Calculated properties

Crystal	Symmetry	Case	Theory	Remark	Result
hydroxyl-covered β-Ga2O3(010) (terminal OH: 5.8/nm², bridging OH: 5.8/nm²) after an uptake of 4.4 HF/nm²	-	A = 1.37 nm² per surface cell	rev-vdW-DF2//r2SCAN+rVV10	-	change in the vacuum level from the unmodified surface, with potentials aligned deep in the slab 0.11 eV
Nb solute at the bcc Mo Σ5 (001) twist grain boundary	-	on the most open Mo site of the GB, 1 solute/0.99 nm²	r2SCAN meta-GGA	this method missed its lab check	impurity segregation energy with respect to the substitutional position in bulk Mo (negative = attractive) -0.15 eV
amorphous SiO2 with 4.1 OH per nm²	-	reaction O-SiH2(NEt2)* → O-SiH3* + EtN=CHMe (β-hydride elimination; following O-H* + SiH2(NEt2)2 → O-SiH2(NEt2)* + HNEt2; the grafted Si is bonded to one O of the surface), 1.45 nm² cell	HSE06-D3(BJ)//r2SCAN+rVV10	not checked against measurements; one patch of a glass that a learned potential made	barrier height 2.76 eV; reverse reaction barrier relative to the adsorbed product state 1.40 eV
an As dangling bond (backed by one As, one Ga and one In) with added H near the interface of Al2O3 on As-terminated In0.5Ga0.5As(001)	-	0.9 Å into the In0.5Ga0.5As from interface 1, the upper As-terminated (001) face of In0.5Ga0.5As against Al2O3	HSE06 hybrid DFT	one site in one model	total spin magnetization in charge state 0 0.00 Bohr magnetons
CH3NHCH2 adsorbed on Cu(111)	-	-	rev-vdW-DF2	-	net atoms-in-molecules (AIM) charge of the adsorbate -0.15 e; ΔΦ upon adsorption (1 adsorbate per 0.9 nm²) -0.94 eV; highest harmonic vibrational frequency of the adsorbate 3343 cm-1
monoclinic IGZO	P2/m, no. 10	Li(Zn)–Al(Ga) complex, Ga and Zn ordered in rows, charge -1, atom: Al with 5 O at 1.80 to 1.98 Å, part of the defect	r2SCAN meta-GGA	-	Al Bader charge q (ground state) 2.50 e
Si(100)-(2×1), with one H on each dimer atom, then modified (added HCl: 0.8 per nm²)	-	recoil ejection of SiH2 from the surface, kick along the outward normal to the group SiH2 as a whole, which has 2 Si-Si bonds to the surface and whose Si lies 1.78 Å below the highest atom, 1.18 nm² cell at 0 K	r2SCAN+rVV10 on r2SCAN geometries	the same calculation in r2SCAN missed its lab check on differences between elements' cohesive energies	frozen-fragment dissociation energy for loss of neutral SiH2 5.17 eV
pair of neutral Be and Rb atoms in vacuum	-	rubidium projectile, beryllium target at rest, energies in the laboratory system, classical scattering by the repulsive branch of the lowest state identified	scalar-relativistic r2SCAN	not checked against measurements	elastic stopping cross section at 1048 eV 441 eV Å²; elastic stopping cross section at 3145 eV 654 eV Å²; elastic stopping cross section at 10484 eV 916 eV Å²; elastic stopping cross section at 31451 eV 1050 eV Å²
bare Ru(0001)	-	reaction Mo(NMe2)4 → C8H23MoN4* + H* (by C-H scission; Mo(NMe2)4 = tetrakis(dimethylamido)molybdenum), 1.01 nm² cell	optB88-vdW//r2SCAN+rVV10	not checked against measurements	final-state energy with products adsorbed, relative to reactants at infinite separation -4.12 eV
Si-doped tetragonal Hf0.5Zr0.5O2 (P42/nmc) with 12.5% of the cation sites substituted	-	fully relaxed, single Hf14Zr14Si4O64 SQS	r2SCAN+rVV10	this method missed its lab check; the tetragonal cell is distorted, and is tetragonal only on average	energy relative to the antipolar Pbca phase -133.2 meV per formula unit
polar dissociation of an isolated OsOCl2 molecule to OsOCl⁺ and Cl⁻ by electron impact	-	-	r2SCAN-D4//ωB97X-D3(BJ)	not checked against measurements; a ground state's spin is unsure	thermodynamic threshold (T = 0 K) 9.42 eV
cubic AlPt	P213, no. 198	freestanding [110]-oriented nanowire, 0.61 nm in diameter,, 14 atoms/cell, cell formula Al7Pt7	RPBE on rescaled r2SCAN geometries	not checked against measurements; partly reconstructed from the ideal cut	excess energy with respect to bulk at 0 K 0.907 eV atom⁻¹; surface excess energy based on nominal area at 0 K 1.49 J/m²